{"compound": "RbNaCdTeSe", "space_group": "Ama2", "method": "DFT-LDA", "remark": "doubtful: it includes the strain energy of another functional's geometry", "heat of formation [eV per atom]": -0.85}
{"compound": "Cu2ZnSnS4", "space_group": "I-4", "system": "Mn substituting for Zn, 1 in 4", "method": "r²SCAN", "M_tot per cell [μ_B]": 5, "maximum local spin moment [μ_B]": 4.271}
{"compound": "Ti3TaNb2GeSi2", "space_group": "Amm2", "method": "r²SCAN", "transverse elastic wave velocity in the polycrystal [km s⁻¹]": 3.527, "θ_D from the mean sound velocity [K]": 464.4}
{"compound": "Hf4AlC2Sb", "space_group": "P-6m2", "system": "Cd_{Sb}, 1 in 4", "method": "r²SCAN", "a-axis length [angstrom]": 3.304, "cell parameter along the c axis [angstrom]": 14.26, "⟨d⟩ from the doped site to its 12 NNs [angstrom]": 3.169, "volumetric strain based on volume per atom [%]": -0.005}
{"compound": "BaPd2Ge", "space_group": "P63/mmc", "system": "(11-20) surface, 8.8 Å film", "method": "GGA-PBEsol", "remark": "doubtful", "density of states N(E) averaged over approximately E_F ± 0.2 eV [states/eV per atom]": 0.837}
{"compound": "CsGaSe2", "space_group": "C2/c", "system": "neutral V_{Cs}, 32-atom cell", "method": "HSE", "maximum local spin moment [μ_B]": 0.074}
{"compound": "Ca2IrRh3", "space_group": "R-3m", "system": "neutral Rh_{Ir}, 24-atom cell", "method": "DFT-LDA", "density of states N(E) averaged over approximately E_F ± 0.4 eV [states/eV per atom]": 1.109}
{"compound": "Mo2V2STe7", "space_group": "P3m1", "system": "Al_{V} (6-fold site), 1 in 6", "method": "r²SCAN+rVV10", "density of states N(E) averaged over approximately E_F ± 0.4 eV [states/eV per atom]": 0.499, "spin polarisation near the Fermi level [%]": 26.03, "M_tot per cell [μ_B]": 6.782, "maximum local spin moment [μ_B]": 1.780}
{"compound": "half-Heusler LuPtSb", "system": "(1 1 0) surface, 11.4 Å film", "method": "r²SCAN", "workfunction [eV]": 3.80}
{"compound": "SnGeC8", "space_group": "Cm", "method": "PET-MAD-S 1.6 (machine-learned potential)", "cell volume per atom [Å^3/atom]": 8.5}
{"compound": "SnSi11", "space_group": "Pm", "system": "B_{Si} (site 6 of 11), 1 in 22", "method": "HSE", "calculated width of the largest electronic gap close to E_F [eV]": 0.395, "calculated E_LUMO − E_HOMO [eV]": 0.000}
{"compound": "Y3MnAlPS6", "space_group": "P1", "system": "close pair", "method": "optB88-vdW", "remark": "not the ground state; doubtful: the moment doesn't fit the electron count, so bands are partly filled on this k-mesh", "calculated E_LUMO − E_HOMO [eV]": 0.000}